Calculated properties

1. Sn diffusion along the Σ11 [1-10] symmetric tilt boundary with a (113) boundary plane in fcc Ir: DFT (PBEsol) (remark: the same calculation in r2SCAN missed its lab check) substitutional tin energy relative to the most stable tin state there 0.00 eV, energy of the Sn_Ir–v_Ir pair above the most favourable Sn configuration there 0.69 eV
2. Sn diffusion along the coincidence interface of Cu(111) with bcc Ta(110), matched at 14:10 surface cells, rotated by 10.2°, Ta strained by 3.1% and -2.7%: DFT (PBEsol) (remark: the same calculation in r2SCAN missed its lab check; an idealized interface) substitutional tin energy relative to the most stable tin state there 0.00 eV, energy of the Sn_Cu–v_Cu pair above the most favourable Sn configuration there 0.35 eV